O vacancy near the interface of HfO2/SiO2 on Si(001) (model 2), a-HfO2, 2.0 Å from interface 3 = 2nd SiO2/HfO2 interface, 3×Hf coordination | r²SCAN (remark: one site in one model; one charge is only metastable; the defect moves or rebonds away from this site; a nearby site is lower; a lower state of another sort isn't counted; a lower structure may be missing; the same calculation in HSE06 missed its lab check) | Fermi energy relative to the Si VBM at which charge states +2 and +1 are equally stable 2.66 eV
substitutional P on the Si sublattice with added H, close to the interface of SiO2 on Si(001) (model 3), located in Si, interface 1 at a distance of 3.4 Å | r²SCAN (remark: one site in one model; one charge is only metastable; the same calculation in HSE06 missed its lab check) | Fermi energy relative to the Si VBM at which charge states +1 and 0 are equally stable -0.09 eV
N_2O≡Si• dangling bond with added S, near the Si4O5N2/Si(001) interface, a-Si4O5N2 side of interface 1, d = 4.1 Å | HSE06 (remark: one site in one model; a lower structure may be missing; the passivant also bonds to other atoms; its rebonding leaves an atom further out short of a bond; this method missed its lab check) | Fermi energy relative to the Si VBM at which charge states +1 and -1 are equally stable 0.26 eV
interstitial hydrogen near the Si3N4/Si(111) heterointerface, on the a-Si3N4 side, 3.1 Å from interface 2, bonds to Si: 2 at charge +1, 1 at charge -1 | HSE06 (remark: one site in one model; one charge is only metastable; includes a wider rearrangement of the stack; not converged with the cell's size; its depth differs with its charge; this method missed its lab check) | Fermi energy relative to the Si VBM at which charge states +1 and -1 are equally stable 1.35 eV | trap level depth Ec − Et for the +1/-1 transition, relative to Ec of silicon -0.22 eV | (+1/-1) charge transition level above the VBM of amorphous Si3N4 2.68 eV | E_CBM(a-Si3N4) − ε(+1/-1) 1.77 eV
N on Si's site near the interface of pseudomorphic Si0.75Ge0.25 on Si(001), d_int = 0.3 Å in Si0.75Ge0.25 (interface #1), 1NN shell: 1 Ge, 3 Si | HSE06 (remark: one site in one model; this method missed its lab check) | Fermi energy relative to the Si VBM at which charge states 0 and -1 are equally stable 0.84 eV | trap level depth Ec − Et for the 0/-1 transition, relative to Ec of silicon 0.29 eV
O vacancy near the interface of Hf0.5Zr0.5O2/SiO2 on Si(001), depth 2.6 Å in a-SiO2 from interface 4, the lower face of Si(001), with 2 Si nearest neighbours | TASK (remark: one site in one model; a metastable level in HSE06; includes a wider rearrangement of the stack; not converged with the cell's size; the same calculation in HSE06 missed its lab check) | Fermi energy relative to the Si VBM at which charge states +2 and +1 are equally stable 0.68 eV
O vacancy near the interface of ZrO2/SiO2 on Si(001), 1.7 Å into amorphous SiO2 from interface 3 (second SiO2/ZrO2 interface), site bonded to 2 Si | HSE06 (remark: one site in one model; one charge is only metastable; includes a wider rearrangement of the stack; not converged with the cell's size; this method missed its lab check) | Fermi energy relative to the Si VBM at which charge states +2 and +1 are equally stable 1.21 eV | trap level depth Ec − Et for the +2/+1 transition, relative to Ec of silicon -0.08 eV | (+2/+1) charge transition level above the VBM of amorphous ZrO2 4.50 eV | E_CBM(a-ZrO2) − ε(+2/+1) 0.56 eV | (+2/+1) charge transition level above the VBM of amorphous SiO2 5.03 eV | E_CBM(a-SiO2) − ε(+2/+1) 2.44 eV
interstitial hydrogen near the HfO2/Si(001) heterointerface, 0.5 Å into the Si from interface 2, the lower (001) face of Si against HfO2, bonded to 1 O at charge +1, bonded to 2 Hf at charge -1 | HISS (remark: one site in one model; one charge is only metastable; its depth differs with its charge; the same calculation in HSE06 missed its lab check) | Fermi energy relative to the Si VBM at which charge states +1 and 0 are equally stable 2.66 eV | Fermi energy relative to the Si VBM at which charge states 0 and -1 are equally stable -0.53 eV
near-interfacial nitrogen vacancy in the Si2N2O/Si(001) system, site in the amorphous Si2N2O film, 4.3 Å off interface 1, CN = 3 (Si) | HISS (remark: one site in one model; the same calculation in HSE06 missed its lab check) | Fermi energy relative to the Si VBM at which charge states +1 and 0 are equally stable 0.52 eV | Fermi energy relative to the Si VBM at which charge states 0 and -1 are equally stable 1.35 eV